formula; system; functional; remark; mean length of the bonds involved in the stretch [Å]
OH-terminated α-cristobalite SiO₂(101) with 4.9 single Si-OH groups per nm²; "band of the Si-O stretch of OH bonded to Si (mixed with the motion of the slab's own bonds; bend of OH bonded to Si; 6 modes per cell) at the reacting site after the step O-SiMe3* + WF6 → O-WF5* + SiMe3F (earlier: SiMe3(NMe2) binds at O-H and loses NMe2 as HNMe2), 1.6 nm² cell"; GGA-PBEsol; the product may have lower forms; 1.630